Q: What does DFT (r2SCAN) give for tetragonal Ga7IrSr2 (P-4m2)?
A: The main component Vzz of the EFG tensor at Sr is -1.99 ×10²¹ V/m², the asymmetry parameter of the electric field gradient at Sr is 0.46, the magnitude of e²qQ/h at the Sr site is 14.7 MHz and the position of the highest-frequency peak in the strontium NQR spectrum is 2.41 MHz.

Task: estimate the DFT (r2SCAN) result for tetragonal AuRh2Sc2 (P4/mbm).
Answer: main component Vzz of the EFG tensor at Sc 2.97 ×10²¹ V/m², asymmetry parameter of the electric field gradient at Sc 0.76, magnitude of e²qQ/h at the Sc site 15.8 MHz, position of the highest-frequency peak in the scandium NQR spectrum 3.18 MHz, main component Vzz of the EFG tensor at Rh -7.73 ×10²¹ V/m² and asymmetry parameter of the electric field gradient at Rh 0.96

Task: estimate the DFT (r2SCAN) result for orthorhombic NiHoGe2 (Cmcm).
Answer: main component Vzz of the EFG tensor at Ni -1.15 ×10²¹ V/m², asymmetry parameter of the electric field gradient at Ni 0.06, magnitude of e²qQ/h at the Ni site 4.49 MHz and position of the highest-frequency peak in the nickel NQR spectrum 2.25 MHz

Task: estimate the r2SCAN+rVV10 result for trigonal ThAgRbCl6 (P-31c).
Answer: main component Vzz of the EFG tensor at Th -5.22 ×10²¹ V/m², asymmetry parameter of the electric field gradient at Th 0.00, magnitude of e²qQ/h at the Th site 392 MHz, position of the highest-frequency peak in the thorium NQR spectrum 118 MHz, main component Vzz of the EFG tensor at Cl -3.42 ×10²¹ V/m² and asymmetry parameter of the electric field gradient at Cl 0.13

Task: estimate the DFT (r2SCAN) result for monoclinic MgBaSbF7 (P21/c).
Answer: main component Vzz of the EFG tensor at Ba 11.6 ×10²¹ V/m², asymmetry parameter of the electric field gradient at Ba 0.77, magnitude of e²qQ/h at the Ba site 66.3 MHz, position of the highest-frequency peak in the barium NQR spectrum 36.3 MHz, main component Vzz of the EFG tensor at Mg -1.16 ×10²¹ V/m² and asymmetry parameter of the electric field gradient at Mg 0.36

Q: What does DFT (r2SCAN) give for monoclinic Pt8Ni2Ti (C2/m)?
A: The main component Vzz of the EFG tensor at Ti is 0.86 ×10²¹ V/m², the asymmetry parameter of the electric field gradient at Ti is 0.95, the magnitude of e²qQ/h at the Ti site is 5.12 MHz, the position of the highest-frequency peak in the titanium NQR spectrum is 0.991 MHz, the main component Vzz of the EFG tensor at Ni is -4.43 ×10²¹ V/m² and the asymmetry parameter of the electric field gradient at Ni is 0.48.

Q: What does DFT (r2SCAN) give for monoclinic BiLuCa2O6 (P21/c)?
A: The main component Vzz of the EFG tensor at Ca is -2.91 ×10²¹ V/m², the asymmetry parameter of the electric field gradient at Ca is 0.53, the magnitude of e²qQ/h at the Ca site is 2.87 MHz, the position of the highest-frequency peak in the calcium NQR spectrum is 0.598 MHz, the main component Vzz of the EFG tensor at Lu is 6.59 ×10²¹ V/m² and the asymmetry parameter of the electric field gradient at Lu is 0.56.

Q: What does DFT (r2SCAN) give for orthorhombic Ni2LaBaGe4 (Amm2)?
A: The main component Vzz of the EFG tensor at Ba is -2.58 ×10²¹ V/m², the asymmetry parameter of the electric field gradient at Ba is 0.60, the magnitude of e²qQ/h at the Ba site is 14.7 MHz, the position of the highest-frequency peak in the barium NQR spectrum is 7.79 MHz, the main component Vzz of the EFG tensor at La is -3.27 ×10²¹ V/m² and the asymmetry parameter of the electric field gradient at La is 0.60.

Q: What does DFT (r2SCAN) give for cubic Ga12PtLa4 (Im-3m)?
A: The main component Vzz of the EFG tensor at La is 7.21 ×10²¹ V/m², the asymmetry parameter of the electric field gradient at La is 0.00, the magnitude of e²qQ/h at the La site is 35.9 MHz, the position of the highest-frequency peak in the lanthanum NQR spectrum is 7.70 MHz and the main component Vzz of the EFG tensor at Pt is 0.00 ×10²¹ V/m².

Task: estimate the DFT (r2SCAN) result for monoclinic YCe2LaS4 (P2/m).
Answer: main component Vzz of the EFG tensor at La -1.67 ×10²¹ V/m², asymmetry parameter of the electric field gradient at La 0.57, magnitude of e²qQ/h at the La site 8.33 MHz, position of the highest-frequency peak in the lanthanum NQR spectrum 1.72 MHz, main component Vzz of the EFG tensor at Y 0.52 ×10²¹ V/m² and asymmetry parameter of the electric field gradient at Y 0.65

Q: What does r2SCAN+rVV10 give for triclinic C32H36N2O4S2 (P-1)?
A: The main component Vzz of the EFG tensor at N is -8.06 ×10²¹ V/m², the asymmetry parameter of the electric field gradient at N is 0.05, the magnitude of e²qQ/h at the N site is 3.98 MHz, the position of the highest-frequency peak in the nitrogen NQR spectrum is 3.04 MHz, the main component Vzz of the EFG tensor at S is 15.5 ×10²¹ V/m² and the asymmetry parameter of the electric field gradient at S is 0.53.

Q: What does DFT (r2SCAN) give for α-ZnLi2GeS4?
A: The main component Vzz of the EFG tensor at Zn is -0.99 ×10²¹ V/m², the asymmetry parameter of the electric field gradient at Zn is 0.59, the magnitude of e²qQ/h at the Zn site is 2.93 MHz, the position of the highest-frequency peak in the zinc NQR spectrum is 0.829 MHz, the main component Vzz of the EFG tensor at Ge is 0.64 ×10²¹ V/m² and the asymmetry parameter of the electric field gradient at Ge is 0.93.

Task: estimate the DFT (r2SCAN) result for tetragonal TaRu2Ge (I4/mmm).
Answer: main component Vzz of the EFG tensor at Ru -0.07 ×10²¹ V/m², asymmetry parameter of the electric field gradient at Ru 0.00, magnitude of e²qQ/h at the Ru site 0.825 MHz, position of the highest-frequency peak in the ruthenium NQR spectrum 0.247 MHz, main component Vzz of the EFG tensor at Ta -0.47 ×10²¹ V/m² and asymmetry parameter of the electric field gradient at Ta 0.00

Task: estimate the DFT (r2SCAN) result for Ca6Zn5Ga (Cmmm).
Answer: main component Vzz of the EFG tensor at Ga -0.80 ×10²¹ V/m², asymmetry parameter of the electric field gradient at Ga 0.09, magnitude of e²qQ/h at the Ga site 3.33 MHz and position of the highest-frequency peak in the gallium NQR spectrum 1.67 MHz

Task: estimate the DFT (r2SCAN) result for trigonal FrSbP2O8 (P-3).
Answer: main component Vzz of the EFG tensor at Fr 11.0 ×10²¹ V/m², asymmetry parameter of the electric field gradient at Fr 0.00, main component Vzz of the EFG tensor at Sb -0.099 ×10²¹ V/m², asymmetry parameter of the electric field gradient at Sb 0.00, magnitude of e²qQ/h at the Sb site 1.30 MHz and position of the highest-frequency peak in the antimony NQR spectrum 0.389 MHz

Q: What does DFT (r2SCAN) give for monoclinic SnRhSr2O6 (P21/c)?
A: The main component Vzz of the EFG tensor at Sn is -3.58 ×10²¹ V/m² and the asymmetry parameter of the electric field gradient at Sn is 0.36.